Formula; Space group; Method; Density of states within about 0.4 eV of the Fermi level [states/eV per atom]
Pb3Ag2Zn2P4; P-3m1; BLYP; 0.166